Li3CuTiSe4 (space group P-42m, no. 111), temperature: 600, doping: 21 by r2SCAN's bands with HSE06's correction to the gap (with spin-orbit coupling) => theoretical band gap with SOC (negative for band overlap) 2.34 eV
CsPbSb (space group Imm2, no. 44), temperature: 600, doping: 20 by r2SCAN => theoretical band gap with SOC (negative for band overlap) 0.75 eV
CuCl (copper(I) chloride) (space group Fm-3m, no. 225) by r2SCAN's bands with HSE06's correction to the gap (with spin-orbit coupling) => theoretical band gap with SOC (negative for band overlap) 2.30 eV
ScCl3 (scandium chloride) (space group R-3, no. 148), temperature: 600, doping: 21 by r2SCAN's bands with HSE06's correction to the gap (with spin-orbit coupling) => theoretical band gap with SOC (negative for band overlap) 5.14 eV
antifluorite potassium hexachloropalladate(IV), temperature: 600, doping: 21 by r2SCAN's bands with HSE06's correction to the gap (with spin-orbit coupling) => theoretical band gap with SOC (negative for band overlap) 2.14 eV
AgAl2PSe2 (space group I-4m2, no. 119), temperature: 300, doping: 19 by r2SCAN's bands with HSE06's correction to the gap (with spin-orbit coupling) => theoretical band gap with SOC (negative for band overlap) 2.19 eV